When an As atom (bonded to 1 H at 1.52 Å, 1 Ga at 2.50 Å and 1 In at 2.65 Å; bonded to the added H; 0.8 Å into the In0.5Ga0.5As from the interface) at a regular As-As bond with added 2 H (charge 0; 1.2 Å into the In0.5Ga0.5As from the interface) in a stack of Al2O3 on As-terminated In0.5Ga0.5As(001) is calculated with HSE06 (remark: one small model of the interface; the alloy is an ordered stand-in; atoms move off their sites), the ground-state IAO charge of As is -0.16 e.